Calculated properties

DFT (r2SCAN) gives the In1 O4 V1 (0 1 1) surface (No. 63) (top layer 2 O, then 2 O and V) an outer atoms move out from slab middle (O) of -0.08 Å.

DFT (r2SCAN) gives the (10-12) surface of LaScTeO6 (P-31c) (ending in O over 2 O) an outer atoms move out from slab middle (O) of -0.03 Å.